DFT results

| compound | space group | system | functional | remark | result |
|---|---|---|---|---|---|
| C$_{2}$UW | Pnma | (001) surface, 5.5 Å thick film | HSE06 | doubtful: it includes the strain energy of another functional's geometry | surface energy σ 3.33 J/m^2 |
| N$_{5}$Nb$_{4}$ | I4/m | Na atom occupying a Nb lattice site (NaNb), 6.25% Na substitution | HSE06 | - | density of states within about 0.4 eV of the Fermi energy 0.113 states/eV per atom |
| BaMgAuGa2 | Imm2 | - | MS2 | doubtful: it includes the strain energy of another functional's geometry | ΔE$_{f}$ -0.51 eV atom⁻¹ |
| Ag$_{2}$GeTe$_{3}$ | Cmc2$_{1}$ | (010) surface, 7.6 Å thick film | HSE06 | - | mean NN distance 2.607 Å; film thickness (nucleus to nucleus) 5.093 Å; shortest nearest-neighbor distance 2.463 Å |
| V2Pd9Bi | P4/mmm | neutral Pd vacancy (site 3 of 4), 24-atom cell | PBEsol | - | mean outward relaxation of the nearest neighbours around the defect -0.074 Å; greatest distance moved by any host atom 0.126 Å |
| Ru$_{3}$Ti$_{2}$Y | P4/mmm | (110) surface, 8.8 Å thick film | PBEsol | - | E$_{vac}$ − E$_{F}$ 4.05 eV |
| KMnSb | P4/nmm | (100) surface, 11.4 Å film | SCAN+rVV10 | not the ground state | density of states within about 0.2 eV of the Fermi energy 0.539 states/eV per atom; spin polarization near the Fermi level -33.23 %; largest on-site spin moment 4.203 Bohr magnetons |
| Ga$_{2}$In$_{2}$S$_{3}$Se$_{3}$ | C2 | (100) surface, 4.8 Å thick film | PBEsol | - | surface energy σ 0.30 J/m^2 |
| Al$_{3}$MoRu$_{4}$ | I4/mmm | (100) surface, 4.2 Å thick film | HISS | - | density of states within about 0.2 eV of the Fermi energy 0.485 states/eV per atom |
| BaCaZn | P4/mmm | - | WC | - | density of states within about 0.4 eV of the Fermi energy 0.931 states/eV per atom |
| Al$_{2}$CTa$_{3}$ | P4$_{1}$32 | Zn atom occupying an Al lattice site (ZnAl), site fraction 1/8 | LDA | - | substitutional energy 0.20 eV |
| AuPdZr$_{4}$ | P4/mmm | (110) surface, 9.3 Å thick film | r2SCAN | - | E$_{vac}$ − E$_{F}$ 3.70 eV |